DFT results

* SrNi2Si2N [I4/mmm, tetragonal]: HSE06 hybrid DFT electronic density of states near the Fermi level (within about 0.2 eV) 0.236 states/eV per atom, modulus of rigidity (Hill average) 61.90 GPa, Young's modulus (Voigt–Reuss–Hill average) 161.0 GPa, elastic stiffness constant C11 167.4 GPa, elastic stiffness constant C12 96.67 GPa, elastic stiffness constant C13 106.1 GPa
* Hf3MnO [Pm-3m, cubic]: HSE06 hybrid DFT electronic density of states near the Fermi level (within about 0.2 eV) 0.444 states/eV per atom, spin polarisation near the Fermi level -27.06 %, modulus of rigidity (Hill average) 85.14 GPa, Young's modulus (Voigt–Reuss–Hill average) 213.6 GPa, elastic stiffness constant C11 260.2 GPa, elastic stiffness constant C12 87.40 GPa
* NbRh2 [Cmmm]: GAM electronic density of states near the Fermi level (within about 0.2 eV) 0.690 states/eV per atom
* CoPdNi4 [P3m1], +1.2% uniaxial strain along [11-20]: r2SCAN meta-GGA electronic density of states near the Fermi level (within about 0.2 eV) 1.145 states/eV per atom, spin polarisation near the Fermi level -73.10 %, largest local spin magnetic moment μ_spin 2.022 μB, strain energy 1.238 meV atom⁻¹, σ_uniaxial (tensile > 0) 2.824 GPa
* MoRh2Al3 [P4/mmm, tetragonal]: r2SCAN meta-GGA electronic density of states near the Fermi level (within about 0.2 eV) 0.660 states/eV per atom
* Mg2ScPd3 [P4/mmm, tetragonal], +1.5% uniaxial strain along [110]: DFT-LDA electronic density of states near the Fermi level (within about 0.2 eV) 0.471 states/eV per atom
* ScPdIn2 [P4/mmm, tetragonal]: r2SCAN+SOC (remark: doubtful) electronic density of states near the Fermi level (within about 0.2 eV) 0.653 states/eV per atom
* molybdenum phosphide [P-6m2, hexagonal], -1.5% biaxial strain in the (11-20) plane: HSE06 hybrid DFT electronic density of states near the Fermi level (within about 0.2 eV) 0.291 states/eV per atom, average vF 7.807 10⁵ m/s, strain energy 10.90 meV atom⁻¹, average in-plane stress (tensile positive) -8.327 GPa